Computed values

Zr$_6$TiBi$_2$ (space group P31m), neutral Zr$_{Bi}$, 27-atom cell, from the pure elements / LDA (remark: doubtful: it includes the strain energy of another functional's geometry) / ΔE$_f$: 2.40 eV
LaNi$_4$Au (space group P$\bar{6}$m2), neutral V$_{Ni}$ (6-fold site), 36-atom cell, from the pure elements / PBEsol / ΔE$_f$: 1.10 eV
Ti2IrGe2 (space group P4/mnc), neutral Ir vacancy, 40-atom cell, from the pure elements / HSE06 (remark: doubtful: it includes the strain energy of another functional's geometry) / ΔE$_f$: 2.50 eV
Sr$_3$YZn$_4$ (space group P4/mmm), neutral V$_{Zn}$ (5-fold site), 32-atom cell, from the pure elements / r2SCAN+SOC (remark: doubtful: it includes the strain energy of another functional's geometry) / ΔE$_f$: 1.17 eV
TiNb15 (space group Pm-3m), neutral Nb vacancy (site 3 of 4), 32-atom cell, Ti-rich / HSE06 (remark: doubtful: it includes the strain energy of another functional's geometry) / ΔE$_f$: 2.34 eV
cubic PuAl$_3$, neutral Al$_{i}$, 32-atom cell, Pu-rich / LDA / ΔE$_f$: 1.02 eV
Si$_6$C$_5$Ge (space group C222), neutral C$_{i}$, 72-atom cell, from the pure elements / HSE06 (remark: doubtful: it includes the strain energy of another functional's geometry) / ΔE$_f$: 4.27 eV
Ti$_5$Nb$_5$Si$_6$ (space group Cm), neutral V$_{Nb}$ (next to 6 Nb, 5 Si and 4 Ti), 48-atom cell, from the pure elements / HSE06 (remark: doubtful: it includes the strain energy of another functional's geometry) / ΔE$_f$: 3.42 eV
Hf4CuZn3 (space group P4/mmm), neutral Hf-on-Cu antisite, 32-atom cell, from the pure elements / r²SCAN / ΔE$_f$: 1.23 eV
Ge$_3$Sb$_2$Se$_2$Te$_4$ (space group Cm), neutral Se$_{Ge}$ (site 2 of 3), 33-atom cell, from the pure elements / optB88-vdW (remark: doubtful: it includes the strain energy of another functional's geometry) / ΔE$_f$: 1.23 eV
Ba$_4$SbS$_2$ (space group P2$_1$/m), neutral Sb$_{S}$, 28-atom cell, from the pure elements / HSE06 (remark: doubtful: it includes the strain energy of another functional's geometry) / ΔE$_f$: 1.65 eV
TlNiGaF$_6$ (space group P312), neutral O$_{i}$, 27-atom cell, from the pure elements / BEEF-vdW (remark: doubtful: it includes the strain energy of another functional's geometry) / ΔE$_f$: 2.17 eV
Ca$_4$ZnSn$_2$ (space group R$\bar{3}$m), neutral V$_{Ca}$ (5-fold site), 28-atom cell, from the pure elements / PBEsol / ΔE$_f$: 1.74 eV
BaRh$_6$Ge$_4$ (space group P$\bar{6}$m2), neutral Ba$_{Rh}$ (5-fold site), 33-atom cell, from the pure elements / PET-MAD-S 1.6 (machine-learned potential) / ΔE$_f$: 4.02 eV
Au$_{12}$CuIn$_3$ (space group Amm2), neutral In$_{Au}$ (site 3 of 7), 32-atom cell, from the pure elements / r²SCAN / ΔE$_f$: -0.28 eV
InAl3B2P6 (space group P3m1), neutral P vacancy (site 6 of 6), 36-atom cell, from the pure elements / SevenNet-0+D3(BJ) (machine-learned potential) / ΔE$_f$: 0.12 eV
Pt5SSe9 (space group P3m1), neutral Se vacancy (site 9 of 9), 60-atom cell, from the pure elements / GAM (remark: doubtful: it includes the strain energy of another functional's geometry) / ΔE$_f$: 0.63 eV
CdHgZn$_3$Te$_5$ (space group Cm), neutral Hg$_{i}$, 30-atom cell, from the pure elements / r²SCAN / ΔE$_f$: 1.80 eV
WMoRuRh (space group Pmmm), neutral Ru$_{W}$, 32-atom cell, from the pure elements / rMS-RPBEl (remark: doubtful: it includes the strain energy of another functional's geometry) / ΔE$_f$: 0.16 eV
Tl$_2$CdGeSe$_4$ (space group I$\bar{4}$2m), neutral V$_{Tl}$, 32-atom cell, from the pure elements / OFR2 (remark: doubtful: it includes the strain energy of another functional's geometry) / ΔE$_f$: 1.46 eV
Au5In6Sb4 (space group P1), neutral Au vacancy (site 4 of 5), 30-atom cell, from the pure elements / HSE06 (remark: doubtful: it includes the strain energy of another functional's geometry) / ΔE$_f$: 0.79 eV
TaNbMoP$_3$ (space group Amm2), neutral V$_{P}$ (next to 2 Nb and 4 Ta), 30-atom cell, from the pure elements / HSE06 (remark: doubtful: it includes the strain energy of another functional's geometry) / ΔE$_f$: 4.63 eV
Sr2SnO4 (space group Pbam), neutral Sn vacancy, 28-atom cell, from the pure elements / r2SCAN+rVV10 (remark: doubtful: it includes the strain energy of another functional's geometry) / ΔE$_f$: 11.02 eV
PdCuZn$_2$ (space group P4/mmm), neutral Cu$_{Zn}$, 32-atom cell, from the pure elements / OFR2 (remark: doubtful: it includes the strain energy of another functional's geometry) / ΔE$_f$: 0.30 eV
Y$_8$GeAs$_3$Te$_3$ (space group R$\bar{3}$m), neutral N$_{i}$, 30-atom cell, from the pure elements / r2SCAN+SOC (remark: doubtful: it includes the strain energy of another functional's geometry) / ΔE$_f$: -1.93 eV
In$_7$AsSb$_6$ (space group I$\bar{4}$m2), neutral Sb$_{i}$, 28-atom cell, from the pure elements / optB86b-vdW (remark: doubtful: it includes the strain energy of another functional's geometry) / ΔE$_f$: 1.90 eV
ScPdAg (space group Cmcm), neutral Ag$_{Pd}$, 36-atom cell, from the pure elements / MS-B86bl (remark: doubtful: it includes the strain energy of another functional's geometry) / ΔE$_f$: 1.16 eV
Ga$_2$SSe$_2$ (space group Cc), neutral V$_{S}$, 30-atom cell, from the pure elements / PBEsol / ΔE$_f$: 1.49 eV
Ge$_{10}$Si$_5$C (space group P1), neutral V$_{Ge}$ (site 10 of 10), 32-atom cell, from the pure elements / LDA (remark: doubtful: it includes the strain energy of another functional's geometry) / ΔE$_f$: 2.40 eV
Ga3N2P (space group R3), neutral N vacancy (site 2 of 2), 24-atom cell, from the pure elements / LDA (remark: doubtful: it includes the strain energy of another functional's geometry) / ΔE$_f$: 2.21 eV
InGa$_4$AsSb$_4$ (space group R3m), neutral As$_{Sb}$ (site 4 of 4), 30-atom cell, from the pure elements / PET-OMat-S (machine-learned potential) / ΔE$_f$: -0.21 eV
TaRhCuGa (space group F-43m), neutral Ga vacancy, 32-atom cell, from the pure elements / HSE06 (remark: doubtful: it includes the strain energy of another functional's geometry) / ΔE$_f$: 3.04 eV